Computed values

Q: What does r2SCAN meta-GGA give for an O atom (bonded to 3 In and 1 Ga; 3.78 Å from the defect) at interstitial H (charge +1; as a hydroxyl; nearest metals Ga at 2.3 Å, Zn at 2.5 Å, Zn at 2.7 Å, In at 2.8 Å and In at 3.5 Å) in amorphous InGaZnO4 cooled from the melt at 270 K/ps (remark: such values missed their lab check; a learned potential made the glass; includes a lasting rearrangement of the glass)?
A: The ¹⁷O quadrupole coupling C_Q (eQV_zz/h) is 2.59 MHz and the quadrupolar asymmetry is 0.76.